First-principles data

- K2Pt in Fm-3m: HSE formation energy from the elements -0.01 eV atom⁻¹
- BaSrCdAs₂ in Cmc2₁, #36: GGA-PBEsol formation energy from the elements -0.99 eV atom⁻¹
- WNbGeSi3 in P4/mmm: PET-OMAD-S (machine-learned potential) formation energy from the elements -0.43 eV atom⁻¹
- Sc₂HfN in Immm, #71: HSE (remark: doubtful: it includes the strain energy of another functional's geometry) formation energy from the elements -0.97 eV atom⁻¹
- ordered AlAs₀.₂Sb₀.₈ in I-4m2, #119: PET-OMAD-S (machine-learned potential) formation energy from the elements -0.16 eV atom⁻¹
- Au2Cu2TiS4 in I-42m: BLYP formation energy from the elements -0.47 eV atom⁻¹
- ordered In₀.₅Al₀.₅Se in C2/m, #12: GGA-PBEsol formation energy from the elements -0.60 eV atom⁻¹
- CuAgO2 in Pmna: GGA-PBEsol formation energy from the elements -0.37 eV atom⁻¹